Task: estimate the MS2 result for BaPd2As2 (C2/m).
Answer: electronic density of states near the Fermi level (within about 0.2 eV) 0.464 states/eV per atom

Q: What does DFT (LDA) give for Pb2CGe (P-4m2)?
A: The electronic density of states near the Fermi level (within about 0.2 eV) is 0.305 states/eV per atom.

Task: estimate the DFT-PBE result for Co4TiAl3 (Im-3m) (lattice fixed to that of Co4Al3Fe).
Answer: electronic density of states near the Fermi level (within about 0.2 eV) 0.578 states/eV per atom, spin polarization near the Fermi level 19.10 % and largest on-site spin moment 0.107 μB

Q: What does DFT-PBE give for In2NP (R3m) (lattice fixed to that of In2NAs)?
A: The electronic density of states near the Fermi level (within about 0.2 eV) is 0.149 states/eV per atom.

Task: estimate the vdW-DF-cx result for LiPtIn2 (Fm-3m).
Answer: electronic density of states near the Fermi level (within about 0.2 eV) 0.239 states/eV per atom, mean magnitude of the group velocity on the Fermi surface 11.26 10⁵ m/s, G_VRH 29.58 GPa, VRH-averaged elastic modulus E 79.70 GPa, elastic stiffness coefficient c11 101.7 GPa and elastic stiffness coefficient c12 79.72 GPa

Q: What does TPSS give for CdPbTeSe (P-6m2)?
A: The electronic density of states near the Fermi level (within about 0.2 eV) is 0.041 states/eV per atom.

Task: estimate the DFT-PBE result for ordered Ba0.5Ca0.5RuO3 (Imm2) (lattice fixed to that of BaSrRu2O6).
Answer: electronic density of states near the Fermi level (within about 0.2 eV) 0.379 states/eV per atom, spin polarization near the Fermi level -65.26 % and largest on-site spin moment 1.378 μB

Q: What does DFT-PBE give for LaMnSi2 (P4/mmm)?
A: The electronic density of states near the Fermi level (within about 0.2 eV) is 0.793 states/eV per atom and the mean magnitude of the group velocity on the Fermi surface is 3.006 10⁵ m/s.

Task: estimate the DFT-PBEsol result for In (Im-3m).
Answer: electronic density of states near the Fermi level (within about 0.2 eV) 0.480 states/eV per atom and mean magnitude of the group velocity on the Fermi surface 14.35 10⁵ m/s

Task: estimate the DFT-PBE result for ZrMoN2 (P-3m1) (remark: doubtful).
Answer: electronic density of states near the Fermi level (within about 0.2 eV) 0.336 states/eV per atom and mean magnitude of the group velocity on the Fermi surface 3.346 10⁵ m/s

Q: What does DFT-PBEsol give for RuNbO4 (Cmmm) (+2.4% biaxial strain in the (100) plane)?
A: The electronic density of states near the Fermi level (within about 0.2 eV) is 0.713 states/eV per atom, the spin polarization near the Fermi level is -35.66 % and the largest on-site spin moment is 0.539 μB.

Task: estimate the DFT-PBEsol result for CuGaS2 (P3m1) (-3% biaxial strain parallel to (0001)) (remark: doubtful).
Answer: electronic density of states near the Fermi level (within about 0.2 eV) 0.082 states/eV per atom and direction-averaged in-plane stress σip (positive for tension) -4.952 GPa